First-principles data

In experiments on MnO (Fm-3m), the shear modulus is 68.3 GPa (300 K, isotropic average). In experiments on MnO (cubic, Fm-3m), the Young's modulus is 173 GPa (293 K, polycrystal average from single-crystal data). With r²SCAN+U, we obtain for MnO (Pbca) an elastic shear modulus of 21 GPa and a Young's modulus of elasticity of 58 GPa. Calculations on ReB2 (P63/mmc) with r2SCAN yield a formation energy of -0.4 eV per atom. Calculations on a (001)-oriented NiTh4N4 surface (I4/mmm) (no spin) with r2SCAN yield a workfunction of 3.0 eV. With r2SCAN, we obtain for ScMnAl8 (Amm2) a bulk modulus B of 89 GPa. With r²SCAN+DMFT at 600 K with a fixed double counting, we obtain for MoMnC (Pmn21) (double counting: fixed, bands: r2scan, kelvin: 600) a magnetic-ion character at the poorer band edge in DMFT, set to 0 if gapless or if a wide band determines the gap of 0.00 %. Calculations on Y3ScSi3 (Pnma) with r2SCAN (remark: the magnetic order is undecided) yield a maximum local magnetic moment of 0.27 μB, a μ_0M_s of 0.09 T and an absolute DOS spin polarization at E_F of 32 %. Calculations on the (102) surface of Gd2CrNiSi4 (Pmmn) with r2SCAN yield a specific surface energy of 1.6 J m-2. With r2SCAN, we obtain for Fe2IrBe (P42/mmc) an elastic shear modulus of 85 GPa and a Young's modulus of elasticity of 225 GPa. Calculations on Pd3H2 (P-3m1) with r2SCAN yield a density ρ of 10.72 g/cm^3, a decomposition energy (negative if stable) of 33 meV/atom, a crystal binding energy relative to isolated atoms of 3.46 eV per atom and a DOS at the Fermi level of 0.25 per eV per atom. With r2SCAN, we obtain for Sr3PtTe4 (C2/m) a mean atomic volume of 35 Å3/atom. Calculations on a (010)-oriented Cs2NaInBi2 surface (Ibam) with r2SCAN yield a valence band maximum below the vacuum level of 2.0 eV. Calculations on Cu2NiO4 (C2/c) with r²SCAN+U yield a bulk modulus B of 147 GPa. Calculations on TiCO3 (R-3c) with r²SCAN+U+rVV10 yield a maximum local magnetic moment of 1.42 μB, a μ_0M_s of 0.00 T and an E(lowest non-FM order) − E(FM) of -6 meV per magnetic atom. With r²SCAN+rVV10, we obtain for Cs8CrO5(N3)3F (P1) an elastic shear modulus of 5 GPa and a Young's modulus of elasticity of 14 GPa. Calculations on DyAl2PBr6 (Ccce) with r²SCAN+rVV10 yield a mean atomic volume of 32 Å3/atom. As measured, TiO2 (anatase, I41/amd) has a smallest direct gap of 3.5 eV. Calculations on TiO2 (C2/c) with HSE06 yield a theoretical minimum vertical gap between the valence and conduction bands of 4.88 eV. Calculations on Ni2MoO5 (I41/amd) with r2SCAN yield a formation energy of -1.5 eV per atom. Calculations on V6Mo3C8 (P63/mcm) with r2SCAN yield an elastic shear modulus of 200 GPa and a Young's modulus of elasticity of 488 GPa. With r²SCAN+rVV10, we obtain for LaNi2Au3Sb4 (Pc) a formation energy of -0.4 eV per atom. With r²SCAN+rVV10, we obtain for BePtSe3 (P3m1) a net magnetization of 0.0 μB per atom. Calculations on W5Si2 (I4/mmm) with r2SCAN yield a theoretical band-gap energy of 0.0 eV. With r2SCAN, we obtain for the (010) surface of K3SnTe3 (C2/m) a valence band maximum below the vacuum level of 3.8 eV. With r²SCAN+U+rVV10, we obtain for Cr(CO2)(C2O4) (Cmcm) a formation energy of -1.3 eV per atom. Calculations on Mg2V3O8 (P63mc) with HSE06 yield a formation energy of -2.7 eV per atom. Calculations on K2Ba(O2)2 (I4/mmm) with r2SCAN yield an ε_∞ (r2SCAN) of 3.66. With r2SCAN, we obtain for TiGa2Sn2 (Pmmn) a mean atomic volume of 21 Å3/atom. Calculations on SrSc2O2 (R-3m) with r2SCAN yield a mean atomic volume of 16 Å3/atom. With SCAN, we obtain for Be3P2 (P-421m) a mean atomic volume of 13 Å3/atom. With r2SCAN, we obtain for Ta2O2N (P1) (no spin) a formation energy of -2.2 eV per atom. Calculations on InTe2 (Cc) with r²SCAN+rVV10 yield a density ρ of 5.92 g/cm^3, a decomposition energy (negative if stable) of 91 meV/atom and a crystal binding energy relative to isolated atoms of 2.82 eV per atom. With r²SCAN+rVV10, we obtain for Ta6P (Cmcm) (no spin) a formation energy of -0.4 eV per atom. With r²SCAN+rVV10, we obtain for Te2S5 (P2/c) a mean atomic volume of 29 Å3/atom.